Computed values

Q: What does DFT-PBEsol give for Rb2CuAuC4 (space group P4/mmm) (2 + 2 superlattice)?
A: The formation energy is 0.31 eV/atom.

Q: What does RPA@r2SCAN give for NbS₂H (space group R3m)?
A: The formation energy is -0.99 eV/atom.

Q: What does r2SCAN+rVV10 give for BaCaZrPbO₆ (space group C2/m) ((2,2) superlattice) (remark: doubtful: it includes the strain energy of another functional's geometry)?
A: The formation energy is -2.85 eV/atom.

Q: What does OFR2 give for LiSePS (space group Pm)?
A: The formation energy is -0.63 eV/atom.

Task: estimate the vdW-DF-cx result for LaRhIn₂ (space group Cmcm) (remark: doubtful: it includes the strain energy of another functional's geometry).
Answer: formation energy -0.62 eV/atom

Task: estimate the SCAN+rVV10 result for Y₂Pt₄PbGe (space group P-3m1) ((1,1) superlattice) (remark: doubtful: it includes the strain energy of another functional's geometry).
Answer: formation energy -1.00 eV/atom

Task: estimate the MACE-MPA-0 (machine-learned potential) result for Fe₆ScAlN (space group P4/mmm) ((2,2) superlattice).
Answer: formation energy -0.18 eV/atom

Task: estimate the DFT-HSE06 result for Ni₂Zn₂Ge (space group P-3m1).
Answer: formation energy -0.25 eV/atom